compound	symmetry	system	functional	remark	result
SrCu2O2(100) on silicon(110)	-	-	r2SCAN+rVV10	-	work of separation W_sep 1.52 J/m²; shortest interatomic distance across the interface 1.70 angstrom; interface dipole potential step ΔV -1.82 eV
AlGaN2(010) [wurtzite (10-10)] on calcium magnesium nitride (0001)	-	-	r2SCAN+rVV10	-	work of separation W_sep 1.63 J/m²; shortest interatomic distance across the interface 1.98 angstrom; interface dipole potential step ΔV 1.88 eV
P-6m2 TaN(10-10) on Fd-3m ZnFe2O4(100)	-	-	r2SCAN+rVV10 with HSE06 band edges	this method failed a lab check: a barrier's change between two metals on one substrate	Schottky barrier to the conduction band 0.924 eV; Schottky barrier to the valence band 1.96 eV
Ba4Ta2O9(10-12) on scandium phosphate (100)	-	-	r2SCAN+rVV10	-	work of separation W_sep 0.643 J/m²; shortest interatomic distance across the interface 1.92 angstrom; interface dipole potential step ΔV -1.02 eV
PbSnO3/SrSnO3 on Y0.5Bi0.5ScO3(001)	-	-	a dielectric-dependent hybrid+SOC	this method failed a lab check: barrier for electrons	conduction band offset (SrSnO3 relative to PbSnO3) 0.204 eV
Fe5Ni6Ge (iron nickel germanide)	P4/mmm	-	r2SCAN meta-GGA	-	magnetic moment 1.49 Bohr magnetons per atom
film of rhenium(0001) on bismuth niobate (010)	-	-	r2SCAN+rVV10 with HSE06 band edges	this method failed a lab check: a barrier's change between two metals on one substrate	Schottky barrier to the conduction band 1.34 eV; Schottky barrier to the valence band 2.80 eV
Na impurity in Cu at T = 850 K	-	-	r2SCAN meta-GGA	-	GB segregation free energy -0.740 eV; GB segregation energy at the energetically preferred site -0.889 eV; solute relaxation volume 7.10 Å^3
P63mc BeO(10-10) on P63/mmc InSe(0001)	-	-	r2SCAN+rVV10	-	work of separation W_sep 0.285 J/m²; shortest interatomic distance across the interface 3.09 angstrom; interface dipole potential step ΔV -0.0246 eV
film of SrTl(100) on dicalcium germanide (001)	-	-	r2SCAN+rVV10 with HSE06 band edges	this method failed a lab check: a barrier's change between two metals on one substrate	Schottky barrier to the conduction band 0.653 eV; Schottky barrier to the valence band 0.0413 eV
MoSe2 on GaGeTe	-	-	r2SCAN+rVV10	-	binding energy per unit area 14.8 meV/Å^2; vdW gap width 3.67 angstrom; potential step due to the interface dipole 0.0920 eV
rhombohedral germanium telluride (11-20) on yttrium fluoride (010)	-	-	r2SCAN+rVV10	-	work of separation W_sep 0.222 J/m²; shortest interatomic distance across the interface 2.89 angstrom; interface dipole potential step ΔV 0.0971 eV
titanium dioxide (110) [P4_2/mnm]/CuRhO2(10-14) interface, fit 2	-	-	r2SCAN+rVV10 with HSE06 band edges	-	valence band offset (TiO2 relative to CuRhO2) -1.86 eV; conduction band offset (TiO2 relative to CuRhO2) -0.781 eV
2D heterostructure boron nitride/indium monoselenide	-	-	r2SCAN+rVV10	-	binding energy per unit area 13.7 meV/Å^2; vdW gap width 3.49 angstrom; potential step due to the interface dipole -0.137 eV
sodium telluride (111) on aluminum carbide (0001)	-	-	r2SCAN+rVV10	-	work of separation W_sep 0.339 J/m²; shortest interatomic distance across the interface 2.82 angstrom; interface dipole potential step ΔV -0.466 eV
Fm-3m Pd(100) on Cmc21 MoP2(111), fit 4	-	-	r2SCAN+rVV10	-	work of separation W_sep 3.69 J/m²; shortest interatomic distance across the interface 2.27 angstrom; ΔΦ (Pd relative to MoP2) 0.337 eV
2D heterostructure platinum diselenide/MoSi2N4	-	-	HSE06 with r2SCAN's spin-orbit shift	-	calculated bandgap of MoSi2N4 2.40 eV; calculated bandgap of PtSe2 1.74 eV
indium phosphide (110) on cesium hexachloroplumbate(IV) (110)	-	-	r2SCAN+rVV10	-	work of separation W_sep 0.785 J/m²; shortest interatomic distance across the interface 2.10 angstrom; interface dipole potential step ΔV -0.532 eV
germanium selenide (001) on strontium titanate (110)	-	-	r2SCAN+rVV10	-	work of separation W_sep 0.593 J/m²; shortest interatomic distance across the interface 1.83 angstrom; interface dipole potential step ΔV 0.211 eV
Cmcm Nb2B3(010) on Im-3m Ta(110)	-	-	r2SCAN+rVV10	-	work of separation W_sep 4.38 J/m²; shortest interatomic distance across the interface 2.68 angstrom; ΔΦ (Nb2B3 relative to Ta) -0.774 eV
film of niobium(110) on AlInN2(010) [wurtzite (10-10)], fit 4	-	-	r2SCAN+rVV10 with HSE06 band edges	this method failed a lab check: a barrier's change between two metals on one substrate	Schottky barrier to the conduction band 0.475 eV; Schottky barrier to the valence band 2.04 eV
zinc selenide (100) on LaAsTe(001)	-	-	r2SCAN+rVV10	-	work of separation W_sep 0.765 J/m²; shortest interatomic distance across the interface 2.61 angstrom; interface dipole potential step ΔV 0.945 eV
MgAu(110) on arsenic telluride (201)	-	-	r2SCAN+rVV10	this method failed a lab check: work of separation	work of separation W_sep 0.764 J/m²
molybdenum diselenide (0001)/Cu2HgSiTe4(110) interface	-	-	r2SCAN+rVV10 with HSE06 band edges	-	valence band offset (MoSe2 relative to Cu2HgSiTe4) -0.583 eV; conduction band offset (MoSe2 relative to Cu2HgSiTe4) 0.125 eV
I41/a SrMoO4(001) on Fd-3m Ca2Ta2O7(100)	-	-	r2SCAN+rVV10 with HSE06 band edges	-	valence band offset (SrMoO4 relative to Ca2Ta2O7) -1.46 eV; conduction band offset (SrMoO4 relative to Ca2Ta2O7) 0.00555 eV
orthorhombic strontium zirconate (001) on silver sulfate (011)	-	-	r2SCAN+rVV10	-	work of separation W_sep 1.32 J/m²; shortest interatomic distance across the interface 2.27 angstrom; interface dipole potential step ΔV 0.306 eV
Ti3ZnB4	Pmmm	(001) surface	r2SCAN meta-GGA	-	surface energy γ 2.10 J/m²
niobium(110) on hexagonal cadmium selenide (10-10)	-	-	r2SCAN+rVV10	-	shortest interatomic distance across the interface 2.63 angstrom; interface dipole potential step ΔV -0.200 eV
PtGa2 on AlSb(001)	-	-	r2SCAN with HSE06 band edges	this method failed a lab check: a barrier's change between two contacts on one III–V crystal; this method failed a lab check: a barrier's change between two nitrides or other such compounds on Si or Ge	Schottky barrier to the conduction band 0.566 eV; Schottky barrier to the valence band 1.01 eV
iridium oxide (100) on cubic cadmium selenide (110)	-	-	r2SCAN+rVV10	this method failed a lab check: work of separation	work of separation W_sep 1.17 J/m²
Pbcn Mo2C(101) on R-3m KHoS2(0001)	-	-	r2SCAN+rVV10 with HSE06 band edges	this method failed a lab check: a barrier's change between two metals on one substrate; 4f levels left out	Schottky barrier to the conduction band 1.18 eV; Schottky barrier to the valence band 2.00 eV
boron arsenide (110)/lithium fluoride (100) interface	-	-	r2SCAN+rVV10 with HSE06 band edges	-	valence band offset (BAs relative to LiF) 4.31 eV; conduction band offset (BAs relative to LiF) -5.79 eV